Computed values

When aluminum replacing germanium at the intrinsic stacking fault on the (111) plane in Ge in Fd-3m, no. 227 (charge -1, relative to its site in the bulk) is calculated with r2SCAN (VASP) (remark: not checked against measurements), the site energy (0.4 Å from the fault's middle, in hexagonal stacking) is 0.003 eV, the site energy (2.9 Å from the fault's middle, in hexagonal stacking) is -0.003 eV, the site energy (3.7 Å from the fault's middle, in cubic stacking) is 0.007 eV and the site energy (10.3 Å from the fault's middle, in cubic stacking) is -0.001 eV.
When tin replacing silver at the intrinsic stacking fault on the (111) plane in Ag in Fm-3m, no. 225 (relative to its site in the bulk) is calculated with PBEsol on rescaled r2SCAN geometries (VASP) (remark: not checked against measurements), the site energy (1.2 Å from the fault's middle, in hexagonal stacking) is -0.063 eV and the site energy (3.6 Å from the fault's middle, in cubic stacking) is -0.027 eV.
We ran PBEsol on rescaled r2SCAN geometries (VASP) on nitrogen replacing phosphorus at the intrinsic stacking fault on the (111) plane in AlP in F-43m, no. 216 (charge 0, relative to its site in the bulk) (remark: not checked against measurements) and found that its site energy (0.4 Å from the fault's middle towards the anion face, in hexagonal stacking) is -0.007 eV and its site energy (2.8 Å from the fault's middle towards the cation face, in hexagonal stacking) is -0.020 eV.
We ran r2SCAN (VASP) on Bi on P's site at the coherent twin boundary on (111) in GaP in F-43m (a rotation twin, charge 0, relative to its site in the bulk) (remark: not checked against measurements) and found that its site energy (1.2 Å from the fault's middle towards the cation face, in hexagonal stacking) is -0.045 eV, its site energy (2.0 Å from the fault's middle towards the anion face, in cubic stacking) is -0.010 eV, its site energy (4.3 Å from the fault's middle towards the cation face, in cubic stacking) is 0.000 eV, its site energy (5.1 Å from the fault's middle towards the anion face, in cubic stacking) is -0.001 eV and its site energy (7.5 Å from the fault's middle towards the cation face, in cubic stacking) is 0.000 eV.
When substitutional Sb on the Si site at the (3,1) single Shockley stacking fault on the (0001) plane in SiC in P63mc, no. 186 (4H polytype, Zhdanov numbers counted towards the Si face, charge +1, relative to its hexagonal site in the bulk on the polar fault's lower-energy side) is calculated with HSE06 on r2SCAN geometries (VASP) (remark: not checked against measurements; uncertain by about 0.005 eV from the potential step across the fault), the site energy (0.9 Å from the fault's middle towards the anion face, in cubic stacking) is 0.057 eV, the site energy (1.6 Å from the fault's middle towards the cation face, in hexagonal stacking) is 0.079 eV and the site energy (3.5 Å from the fault's middle towards the anion face, in cubic stacking) is 0.024 eV.
We ran PBEsol on rescaled r2SCAN geometries (VASP) on Sc on C's site at the intrinsic stacking fault on (111) in C in Fd-3m (charge -1, relative to its site in the bulk) (remark: not checked against measurements) and found that its site energy (0.3 Å from the fault's middle, in hexagonal stacking) is -0.937 eV and its site energy (1.8 Å from the fault's middle, in hexagonal stacking) is 0.044 eV.
When antimony on an arsenic site at a coherent twin boundary (CTB) on (111) in GaAs in F-43m, no. 216 (a rotation twin, charge 0, relative to its site in the bulk) is calculated with PBEsol on rescaled r2SCAN geometries (VASP) (remark: not checked against measurements), the site energy (1.2 Å from the fault's middle towards the cation face, in hexagonal stacking) is -0.015 eV and the site energy (2.1 Å from the fault's middle towards the anion face, in cubic stacking) is -0.009 eV.
We ran PBEsol on rescaled r2SCAN geometries (VASP) on titanium on an aluminum site at a coherent twin boundary (CTB) on (111) in Al in Fm-3m, no. 225 (relative to its site in the bulk) (remark: not checked against measurements; the reference site may not be converged) and found that its site energy (0.0 Å from the fault's middle, in hexagonal stacking) is -0.006 eV and its site energy (2.3 Å from the fault's middle, in cubic stacking) is 0.084 eV.
We ran PBEsol on rescaled r2SCAN geometries (VASP) on carbon replacing aluminum at the intrinsic stacking fault on the (111) plane in AlSb in F-43m, no. 216 (charge +1, relative to its site in the bulk on the polar fault's lower-energy side) (remark: not checked against measurements; uncertain by about 0.005 eV from the potential step across the fault) and found that its site energy (0.5 Å from the fault's middle towards the cation face, in hexagonal stacking) is 0.007 eV, its site energy (3.1 Å from the fault's middle towards the anion face, in hexagonal stacking) is 0.043 eV and its site energy (4.0 Å from the fault's middle towards the cation face, in cubic stacking) is -0.018 eV.
When zinc replacing indium at the intrinsic stacking fault on the (111) plane in InAs in F-43m, no. 216 (charge -1, relative to its site in the bulk on the polar fault's lower-energy side) is calculated with PBEsol on rescaled r2SCAN geometries (VASP) (remark: not checked against measurements; uncertain by about 0.005 eV from the potential step across the fault), the site energy (0.4 Å from the fault's middle towards the cation face, in hexagonal stacking) is 0.044 eV and the site energy (3.1 Å from the fault's middle towards the anion face, in hexagonal stacking) is 0.022 eV.
When indium on a boron site at a coherent twin boundary (CTB) on (111) in BAs in F-43m, no. 216 (a rotation twin, charge 0, relative to its site in the bulk) is calculated with PBEsol on rescaled r2SCAN geometries (VASP) (remark: not checked against measurements), the site energy (1.1 Å from the fault's middle towards the anion face, in hexagonal stacking) is -0.145 eV and the site energy (1.7 Å from the fault's middle towards the cation face, in cubic stacking) is -0.110 eV.
We ran r2SCAN (VASP) on interstitial Cu at the coherent twin boundary on (111) in InP in F-43m (a rotation twin, charge +1, relative to its lowest site in the bulk on the polar fault's lower-energy side) (remark: not checked against measurements; uncertain by about 0.005 eV from the potential step across the fault) and found that its site energy (3.9 Å from the fault's middle towards the cation face, beside 4 P) is 0.008 eV, its site energy (4.5 Å from the fault's middle towards the cation face, beside 3 P) is 0.001 eV, its site energy (5.7 Å from the fault's middle towards the anion face, beside 3 P) is 0.023 eV, its site energy (6.5 Å from the fault's middle towards the anion face, beside 4 P) is 0.030 eV and its site energy (8.1 Å from the fault's middle towards the cation face, beside 3 P) is 0.007 eV.
We ran r2SCAN (VASP) on niobium on a scandium site at a coherent twin boundary (CTB) on (111) in Al3Sc in Pm-3m, no. 221 (a mirror twin, relative to its site in the bulk) (remark: not checked against measurements; the reference site may not be converged) and found that its site energy (0.0 Å from the fault's middle, beside 12 Al) is 0.114 eV, its site energy (2.3 Å from the fault's middle, beside 12 Al) is 0.007 eV and its site energy (4.7 Å from the fault's middle, beside 12 Al) is 0.054 eV.
When lead replacing gold at the intrinsic stacking fault on the (111) plane in Au in Fm-3m, no. 225 (relative to its site in the bulk) is calculated with RPBE on rescaled r2SCAN geometries (VASP) (remark: not checked against measurements), the site energy (1.2 Å from the fault's middle, in hexagonal stacking) is -0.087 eV and the site energy (3.6 Å from the fault's middle, in cubic stacking) is -0.032 eV.
When B on Si's site at the I3 (T2) stacking fault on (0001) in Si in P63/mmc (charge -1, relative to its site in the bulk) is calculated with PBEsol on rescaled r2SCAN geometries (VASP) (remark: not checked against measurements), the site energy (1.2 Å from the fault's middle, in hexagonal stacking) is -0.014 eV, the site energy (2.0 Å from the fault's middle, in cubic stacking) is -0.043 eV and the site energy (4.3 Å from the fault's middle, in cubic stacking) is -0.043 eV.
When As on Ru's site at the intrinsic stacking fault on (111) in Ru in Fm-3m (relative to its site in the bulk) is calculated with RPBE on rescaled r2SCAN geometries (VASP) (remark: not checked against measurements; the reference site may not be converged), the site energy (1.1 Å from the fault's middle, in hexagonal stacking) is 0.491 eV, the site energy (3.2 Å from the fault's middle, in cubic stacking) is 0.177 eV and the site energy (5.4 Å from the fault's middle, in cubic stacking) is -0.030 eV.
When Na_i at a (110) anti-phase boundary (APB) in GaSb in F-43m, no. 216 (charge +1, relative to its lowest site in the bulk) is calculated with r2SCAN (VASP) (remark: not checked against measurements), the site energy (7.6 Å from the fault's middle, beside 4 Sb) is 0.305 eV.
When the Sn solute atom at the (111) surface of Cu in Fm-3m, no. 225 (unreconstructed, with the A step (close-packed, with a square microfacet), on the vicinal (557) surface with terraces 12.4 Å wide, one Sn per 7.6 Å of step, relative to Sn in place of a top-layer Cu atom in the terrace's middle) is calculated with DFT (PBEsol) (remark: not checked against measurements; sensitive to the k-mesh), the site energy (in place of a step-edge Cu atom) is -0.19 eV, the site energy (in place of a top-layer Cu atom at the step's foot) is 0.34 eV, the site energy (attached to the step as an adatom, with the extra Cu atom at the bulk's energy) is 0.05 eV and the site energy (as an adatom on the terrace, with the extra Cu atom at the bulk's energy) is 0.81 eV.